Compound, Symmetry, System, Functional, Remark, Result
Sc3N2 (scandium nitride), "R-3m, No. 166", -, PBEsol, -, density of states within about 0.2 eV of the Fermi energy 0.590 states/eV per atom; c11 292.6 GPa; c12 74.33 GPa; c13 39.46 GPa; c33 239.9 GPa; c44 -11.78 GPa
L12 Ni3Sn, Pm-3m, -1.5% biaxial strain in the (001) plane, HSE06, without LO-TO splitting, highest-frequency Γ mode without LO–TO splitting 269 cm^-1
HgAl2PbBr4 (mercury aluminum lead bromide), "C2/m, No. 12", -, r2SCAN+SOC, -, density of states within about 0.2 eV of the Fermi energy 0.175 states/eV per atom
Mg3Hg5S6Se2, "P3m1, No. 156", -, PBEsol, without LO-TO splitting, highest-frequency Γ mode without LO–TO splitting 372 cm^-1
Sn2Ge3SiN8, R3m, +1.5% uniaxial strain along [0001], HSE06, -, calculated lowest direct band-gap energy E_dir 2.611 eV
Sr4SbPBr2, "I-4m2, No. 119", external pressure of 4 GPa, PBEsol, doubtful, total (electronic + ionic) dielectric constant 13.9
Ni2CuIn3, Cmmm, -, LDA, -, calculated VBM–CBM gap 0.00 eV
kotulskite (PdTe), P63/mmc, -1.2% uniaxial strain along [1-100], HSE06, -, lowest optical phonon frequency at Γ (imaginary shown as negative) 75.93 cm^-1
Hf-Ti-Nb-Pd compound HfTiNbPd, "Cmm2, No. 35", -, PBEsol, -, density of states within about 0.4 eV of the Fermi energy 0.948 states/eV per atom
GeSi5, "Imm2, No. 44", -1.5% strain applied along the [010] axis, HSE06, -, calculated lowest direct band-gap energy E_dir 1.632 eV
BaHfSbP, "Cm, No. 8", -, r2SCAN+SOC, -, density of states within about 0.4 eV of the Fermi energy 0.218 states/eV per atom
KBiSe2, R3m, -, r2SCAN+D3(BJ)-ATM, -, mean electronic dielectric constant ε_∞ 8.124; static refractive index n(0) averaged over directions 2.850
Li4S3OH4, "Pm, No. 6", -, HSE06, -, maximum zone-centre vibrational frequency of the computational cell 3779 cm^-1
Ca-Au-Al compound CaAuAl, "P-62m, No. 189", -, PET-MAD-S 1.6 (machine-learned potential), -, volume per atom 21.5 Å3/atom
AlIn3P3Sb, Pm, -, PBE0, -, calculated VBM–CBM gap 1.51 eV
HfCrSi2C4, "P3m1, No. 156", -, TPSS, -, calculated VBM–CBM gap 0.00 eV